DFT results

1. HfZrTi₂S₈ in P2/m: BEEF-vdW volume 22.7 Å³/atom
2. PH4I in P4/nmm, sheet, 3 layers: HSE06+D3 calculated band gap 4.11 eV
3. Sc₃Cu₃SiGe₂(101̄0) in P6̄2m, 16.7 Å thick: HSE06 calculated band gap 0.00 eV
4. Sc3Rh2In3 in P-62m, (10-10) surface, 12.8 Å film: rMS-RPBEl work function 3.31 eV
5. MnNi₃(1 0 0) in I4/mmm, 7.0 Å thick: vdW-DF2 (remark: not the ground state) work function 4.35 eV
6. NbSeTe in R3m: LDA volume 22.9 Å³/atom
7. Ti₃InS₆ in P3̄m1, neutral V_{Ti} center (site 2 of 2), 30-site supercell: r2SCAN+rVV10 mean outward shift of the defect site's first shell of neighbours 0.144 Å, largest shift of a host atom 3.796 Å
8. MgHfNi₂ in P4/mmm: PBEsol+DMFT calculated band gap 0.00 eV
9. AlB2-type ZrB2 in P6/mmm, Ga substituting for B, 1 in 16: r²SCAN substitution energy 2.67 eV
10. InAlAsSb in Cm, neutral V_{Sb} center (site 4 of 4), 32-site supercell: HSE06 calculated gap between filled and empty levels 0.000 eV
11. CsK₃Mg₂Pb₂ in Pm, Sc_{Mg} center, 1-in-8 replacement: r²SCAN lattice constant a 7.131 Å, lattice constant b 6.625 Å, lattice constant c 7.467 Å, mean distance from the doped site to its 2 nearest neighbours 2.864 Å, change in volume per atom 0.815 %
12. aluminum sulfide in I4₁md: r2SCAN+D3(BJ) (remark: doubtful: it includes the strain energy of another functional's geometry) formation energy -1.28 eV/atom; vs experimental value: Al2S3 (P61): formation enthalpy = -172.9 kcal/mol, or -1.5 eV/atom (298 K, combustion microbomb calorimetry)